Simulation summary

Task: estimate the r2SCAN+U result for ZnCrF₅ (P2₁/c).
Answer: net spin moment 0.43 Bohr magnetons per atom

Q: What does DFT-r2SCAN give for SrPd₄Pt (Cmmm)?
A: The imaginary part of the interband dielectric function at 0.5 eV is 50, the imaginary part of the interband dielectric function at 0.75 eV is 39, the imaginary part of the interband dielectric function at 1 eV is 38, the imaginary part of the interband dielectric function at 1.25 eV is 37, the imaginary part of the interband dielectric function at 1.5 eV is 30 and the imaginary part of the interband dielectric function at 2 eV is 18.

Task: estimate the DFT-r2SCAN result for MgInSn (I4mm).
Answer: In 5s PDOS per atom integrated over occupied states 1.5, occupied In 5s band center relative to the Fermi level -4.84 eV, In 5p PDOS per atom integrated over occupied states 2.1, occupied In 5p band center relative to the Fermi level -3.43 eV, Sn 5s PDOS per atom integrated over occupied states 1.7 and occupied Sn 5s band center relative to the Fermi level -6.75 eV

Task: estimate the DFT-r2SCAN result for ScPd₅Ga (P4/mmm).
Answer: principal component of the electric field gradient at the scandium site -0.64 ×10²¹ V/m², scandium electric field gradient (EFG) asymmetry parameter 0.00, Sc quadrupolar coupling magnitude 3.39 MHz, highest zero-field quadrupole resonance frequency of the Sc nuclei 0.726 MHz, principal component of the electric field gradient at the gallium site -1.55 ×10²¹ V/m² and gallium electric field gradient (EFG) asymmetry parameter 0.00